Computed values

DFT (r2SCAN) run on rhombohedral CdHfMg3O6 (R3m, rhombohedral) finished: formation energy = -2.50 eV per atom